DFT results

| Crystal | Space group | Functional | Result |
|---|---|---|---|
| monoclinic Nb$_2$PdTe$_6$ | C2/m | r2SCAN meta-GGA | bulk modulus B 32 GPa |
| trigonal CaCl$_2$PtTe$_2$ | P$\bar{3}$m1 | r2SCAN+rVV10 | bulk modulus B 26 GPa |
| CsGaSi7Te12 | P1, no. 1 | HSE06 hybrid DFT | net spin moment 0.00 μB/atom |
| orthorhombic Br$_2$F$_2$Rb$_2$Sn(010) surface | Pnma | r2SCAN+rVV10 | E$_{surf}$ 0.15 J m⁻² |